{"formula": "intermetallic PdAu(11-20) slab", "sg": "R-3m, #166", "case": "thickness t = 7.2 Å", "xc": "PBE", "work function [eV]": 4.91}
{"formula": "intermetallic NiFe", "case": "(101) film, approximately 8 Å thick, with Ru on the outermost Fe sites", "xc": "PBE", "work function [eV]": 5.17}
{"formula": "CdZnPF", "sg": "P-6m2", "xc": "LDA", "formation energy [eV/atom]": -0.91}
{"formula": "intermetallic TiWRuCu(110) slab", "sg": "P4mm, #99", "case": "thickness t = 8.8 Å", "xc": "r²SCAN", "remark": "doubtful: it includes the strain energy of another functional's geometry", "surface energy [J/m2]": 2.14}
{"formula": "TaNbSe8", "sg": "P422", "xc": "PBEsol", "lattice constant a [Å]": 5.878, "lattice constant c [Å]": 6.355, "density [g/cm³]": 6.850, "mean distance to the nearest neighbour [Å]": 2.556, "shortest distance between two atoms [Å]": 2.529}
{"formula": "YSc2In2N5", "sg": "C2/m", "xc": "MACE-MPA-0 (machine-learned potential)", "volume [Å³/atom]": 12.7}
{"formula": "AlAs2Ga2P(11-20) slab", "sg": "P3m1, #156", "case": "thickness t = 8.0 Å", "xc": "SCAN", "remark": "doubtful: it includes the strain energy of another functional's geometry", "surface energy [J/m2]": 0.80}
{"formula": "AsB2N", "sg": "R3m, #160", "xc": "PBEsol", "lattice constant a [Å]": 3.003, "lattice constant c [Å]": 14.89, "density [g/cm³]": 4.735, "mean distance to the nearest neighbour [Å]": 1.714, "mean distance from As to its 4 nearest neighbours [Å]": 1.968}
{"formula": "Zr3VN4", "sg": "P4/mmm", "case": "Ta substituting for V, 1 in 4", "xc": "PET-OMat-S (machine-learned potential)", "substitution energy [eV]": -0.07}
{"formula": "STa2Te3", "sg": "P3m1, #156", "xc": "LDA", "remark": "doubtful: it includes the strain energy of another functional's geometry", "formation energy [eV/atom]": -0.50}
{"formula": "Cd3HgMgSe5 (cadmium mercury magnesium selenide)", "sg": "Cm, #8", "xc": "PBE", "mean electron effective mass [m_e]": 0.06}
{"formula": "LiAgCl2 (lithium silver chloride)", "sg": "R-3m, #166", "case": "neutral point defect Va_Ag, 28-atom supercell", "xc": "PBEsol", "remark": "doubtful", "net spin moment of the cell [μB]": 0.310, "largest spin moment on one atom [μB]": 0.024}